First-principles data

Ti4C3N [Pm-3m, cubic] was studied in LDA, where its density equals 5.27 g/cm³ and its states at Fermi level equals 0.24 per eV per atom. CaPtAl [Pnma, orthorhombic] was studied in r2SCAN, where its density equals 7.29 g/cm³, its energy above competing phases equals -17 meV/atom, its cohesive energy equals 4.82 eV/atom and its states at Fermi level equals 0.42 per eV per atom. CoBr3 [Cmc21] was studied in r2SCAN, where its density equals 3.82 g/cm³ and its cohesive energy equals 2.63 eV/atom. Measurements on CsIO4 (phase not stated) find a density of 4.25 g/cm³ (probably form II). CsIO4 [I41/amd] was studied in r2SCAN, where its density equals 3.59 g/cm³, its energy above competing phases equals 141 meV/atom and its cohesive energy equals 2.93 eV/atom. La2MgO4 [P42/ncm, tetragonal] was studied in r2SCAN, where its density equals 6.30 g/cm³, its energy above competing phases equals 33 meV/atom and its cohesive energy equals 6.44 eV/atom. Na2Cu2ZnTe3 [P63mc, hexagonal] was studied in r2SCAN, where its density equals 5.12 g/cm³, its energy above competing phases equals 34 meV/atom and its cohesive energy equals 2.85 eV/atom. Hg3Re2O8 [P-1] was studied in r2SCAN+rVV10, where its density equals 7.87 g/cm³, its energy above competing phases equals 6 meV/atom and its cohesive energy equals 4.47 eV/atom. Within PBE, Rb2KNaO2 [Ibam, orthorhombic] is found to have a density of 3.39 g/cm³, an energy above competing phases of 22 meV/atom and a cohesive energy of 2.60 eV/atom. TlFeF4 [P21/m, monoclinic] was studied in r2SCAN+U, where its density equals 5.79 g/cm³ and its energy above competing phases equals 6 meV/atom. Ta2Ni2SiP [Pmc21, orthorhombic] was studied in PBE, where its density equals 11.23 g/cm³, its cohesive energy equals 6.38 eV/atom and its states at Fermi level equals 0.48 per eV per atom. Within r2SCAN, Li2NpO3 [Cmmm, orthorhombic] is found to have a density of 6.61 g/cm³, an energy above competing phases of 47 meV/atom and a cohesive energy of 5.46 eV/atom. LiLuSi2O6 [C2/c, monoclinic] was studied in r2SCAN, where its density equals 4.72 g/cm³, its energy above competing phases equals 23 meV/atom and its cohesive energy equals 6.40 eV/atom.